Computed values

Crystal & Symmetry & Case & experimental value & Method & Result \\
\hline
tetragonal CsNbN2 & I-42d & - & - & HSE06 & calculated least direct gap 2.76 eV \\
rhombohedral Sr2Ac6O11 & R-3m & compare: mixture & - & PBEsol against the same mixture & energy in PBEsol above the mixture of its competing phases 40 meV per atom \\
tetragonal Hg2PtF6 & I4/mmm & - & - & HSE06 & formation energy -1.33 eV per atom \\
monoclinic Li2In2GeSe6 & Cc & - & - & r2SCAN & electronic permittivity by r2SCAN 5.87 \\
tetragonal Cs2NaMnCl6 & P4_2/mnm & - & - & PBE & largest atomic moment 3.51 μB; magnetisation 0.16 T; lead of parallel spins over the best other order 8 meV per magnetic atom \\
demicheleite-(Br) (BiSBr) & Pnma & - & optical gap = 1.96 eV (optical absorption) & optB86b-vdW & calculated band gap 1.89 eV \\
tetragonal Bi & I4/mcm & - & - & r2SCAN+rVV10 & formation energy 0.11 eV per atom \\
AgCa2F7 & P-1 & - & - & r2SCAN & volume 14.1 Å³ per atom \\
Ag2WSe4 & I-42m & - & - & r2SCAN & electronic permittivity by r2SCAN 6.93 \\
Rb2NiPdF6 & P4/mmm & - & - & r2SCAN+U & density 5.07 g/cm³; energy above competing phases 11 meV/atom \\
monoclinic FeIBr2 & C2/c & - & - & r2SCAN & volume 28.5 Å³ per atom \\
monoclinic NaCrH4 & P2_1 & - & - & r2SCAN & calculated band gap 0.85 eV \\
spinel Ni3S4 & - & - & - & r2SCAN & shear modulus 51.3 GPa; Young's modulus 132 GPa \\
tetragonal Zr2Nb3Si4 & P4_12_12 & - & - & r2SCAN & volume 16.7 Å³ per atom \\
orthorhombic Ba2BiInTe5 & Cmc2_1 & - & - & an optimally tuned hybrid (PBE-based) & tuned share of exact exchange at short range 28.1 %; spread of the Wannier function that it's tuned on 3.45 Å² \\
NaLaHf2O6 & R3 & - & - & G0W0 with spin-orbit coupling & calculated band gap 6.43 eV \\
RbLi2AlF6 & Immm & - & - & r2SCAN & net magnetic moment 0.00 μB per atom \\
orthorhombic KAuTe2 & Pmmm & - & - & r2SCAN & density 5.54 g/cm³; energy above competing phases 55 meV/atom; cohesive energy 2.76 eV/atom; states at Fermi level 0.23 per eV per atom \\
rhombohedral TlTbTe2 & R-3m & - & - & r2SCAN+rVV10 & formation energy -1.25 eV per atom \\
orthorhombic TiCoB3 & Cmcm & - & - & r2SCAN & calculated band gap 0.00 eV \\
orthorhombic Ba2SrSb2 & Pnma & - & - & r2SCAN & calculated least direct gap 0.89 eV \\
orthorhombic CoCl2·2H2O & Immm & - & CoCl2(H2O)2 (C2/m): density = 2.477 g/cm³ (298 K) & r2SCAN & density 2.66 g/cm³; energy above competing phases 34 meV/atom; cohesive energy 3.50 eV/atom \\
tetragonal KSb4F13 & I4/m & - & KSb4F13 (I-4): density = 4.32 g/cm³ (measured density) & r2SCAN+rVV10 & density 4.70 g/cm³; energy above competing phases 63 meV/atom; cohesive energy 3.87 eV/atom \\
orthorhombic RbK2AgO2 & Pnnm & - & - & HSE06 & formation energy -0.90 eV per atom \\